First-principles data

When the reaction O-SiCl3* + H2O + H2O → O-SiCl2(OH)* + HCl + H2O (co-reactant's ligand exchange; following O-H* + SiCl4 → O-SiCl3* + HCl; the grafted Si is bonded to one O of the surface) on hydroxylated (101) surface of α-cristobalite SiO2, 4.9 OH nm⁻², all single silanols (slab model with a 1.63 nm² lateral cell) is calculated with r²SCAN+rVV10, the product-state bond length of the newly formed Si–O bond is 1.61 angstrom.